Computed values

According to DD-r²SCAN, Zn incorporated on the Y sublattice (Zn$_{\mathrm{Y}}$) in cubic O$_{3}$Y$_{2}$ [Ia-3, #206] (on the Y site with 6 O neighbours at a mean 2.28 Å, net spin 3 μB at charge +2 and 2 μB at charge +1, in a metastable form at charge +2) (remark: the same atoms are lower as another defect) has a mass-weighted displacement ΔQ between charge states +2 and +1 of 2.92 amu^½ Å and a peak atomic displacement for the +2/+1 charge-state pair of 0.21 angstrom.

According to rev-vdW-DF2, an ordered monolayer of the phosphonic acid C11H25O3P (R-PO(OH)2 → RPO3H* + H*, R = undecyl, H* on a surface anion) on bare wurtzite ZnO(10-10) (3.98 molecules per nm², 2 per cell) (remark: this kind of calculation missed its lab check; a proton has passed between the heads, so the equation gives their average form) has a monolayer thickness (top atom of the uncoated surface to top atom of the molecules, excluding H) of 13.2 angstrom.